Calculated properties

NdAg6Zn6(010) (#71) / r2SCAN meta-GGA / surface energy 1.03 J/m2
Hf$_2$PbB(10$\bar{1}$0) surface (P6$_3$/mmc, #194) / r2SCAN meta-GGA / surface energy 1.76 J/m2